amorphous Al<sub>2</sub>O<sub>3</sub> with 7.2 OH groups/nm², In atom (in C2H6In; bonded to 2 C, and to 2 O of the surface) of the adsorbed product of the step O-H* + InMe3 → O-InMe2* + CH4, 0.90 nm⁻² coverage | PBEsol ΔSCF on r2SCAN+rVV10 geometries (remark: not checked against measurements; one small patch, and a learned potential made the glass; the surface is metastable, as it has a lower form; the product may have lower forms) | In 3d5/2 chemical shift with respect to In bonded to 3 C in trimethylindium (TMI) vapor: -0.38 eV
monolayer of MoS2, then modified (S replaced by 2 O: 5.7 per nm²), recoil ejection of SO3 from the surface, kick along the outward normal to the group SO3 as a whole with ligands that it shared with its neighbours, which has 1 S-O and 1 O-Mo bonds to the surface and whose S lies 0.71 Å below the highest atom, 1.40 nm² cell at 0 K, one trajectory after a recoil of 2.007 eV | r2SCAN molecular dynamics (remark: may be off, as the trajectory didn't conserve energy well) | force pulling the SO<sub>3</sub> fragment back toward the surface at 29.04 fs: 2.16 eV/Å | force pulling the SO<sub>3</sub> fragment back toward the surface at 74.04 fs: -0.02 eV/Å | force pulling the SO<sub>3</sub> fragment back toward the surface at 122.04 fs: 0.16 eV/Å | force pulling the SO<sub>3</sub> fragment back toward the surface at 179.04 fs: 0.05 eV/Å | force pulling the SO<sub>3</sub> fragment back toward the surface at 236.04 fs: 0.03 eV/Å